We ran HSE06 hybrid DFT on elpasolite K₂NaInF₆ and found that its theoretical smallest valence-to-conduction band separation at the same k-point is 7.66 eV, its mass density is 3.42 g/cc and its decomposition energy (negative if stable) is 11 meV/atom.
We ran HSE06 hybrid DFT on tetragonal LaBi₂O₄I in P4mm and found that its theoretical smallest valence-to-conduction band separation at the same k-point is 3.36 eV.